Al2FeLaO6 [P4/mmm]; PBEsol (remark: not the ground state); electronic density of states near the Fermi level (within about 0.2 eV) 0.135 states/eV per atom; spin polarization ratio near the Fermi energy -83.36 %; largest single-site spin moment (m_max) 3.821 μB
ZnPt4Fe [P4/mmm], (001) in-plane biaxial strain of -4.5%; HSE06; electronic density of states near the Fermi level (within about 0.2 eV) 0.323 states/eV per atom; spin polarization ratio near the Fermi energy -15.19 %; largest single-site spin moment (m_max) 3.468 μB
Pd3Mo [P63/mmc]; r2SCAN; electronic density of states near the Fermi level (within about 0.2 eV) 0.844 states/eV per atom
Ta2Ru2C3 [C2/m], at the lattice parameters of Cr2Ta2C3; PBEsol; electronic density of states near the Fermi level (within about 0.2 eV) 0.512 states/eV per atom; G_Hill 133.7 GPa; Hill-averaged Young's modulus 358.9 GPa; Poisson's ratio from the Hill-averaged bulk and shear moduli 0.342; longitudinal sound velocity vl (polycrystalline) 6.449 km s⁻¹; transverse sound velocity vt of the polycrystalline aggregate 3.163 km s⁻¹
NbTi3 [Pmmn]; r2SCAN; electronic density of states near the Fermi level (within about 0.2 eV) 1.180 states/eV per atom
Cu5TiAs [P4/mmm]; r2SCAN; electronic density of states near the Fermi level (within about 0.2 eV) 0.668 states/eV per atom
Cu2ScGeP [I4mm], at the lattice parameters of YCu2GeP; PBEsol; electronic density of states near the Fermi level (within about 0.2 eV) 0.498 states/eV per atom
AlAg4Ca5 [P4/mmm]; PBEsol (remark: doubtful); electronic density of states near the Fermi level (within about 0.2 eV) 0.694 states/eV per atom